amorphous Si3N4 with 4.3 F and 4.3 NH per nm², surface Si atom (bonded to 4 N, and to N of the adsorbate; 1.5 Å below the adsorbate-free surface's top heavy atom) beside intact adsorbed NH3, coverage 0.86 per nm²; HSE06 ΔSCF on r2SCAN+rVV10 geometries (remark: its lab check passed, but had no case like this; one small patch, and a learned potential made the glass; the surface is metastable, as it has a lower form); Si 2p3/2 binding energy (referenced to the vacuum level of the adsorbate-free surface, calibrated to one measured line) 107.24 eV; silicon 2p3/2 core-electron binding energy shift (ΔCEBE) from the same level in the substrate 0.15 eV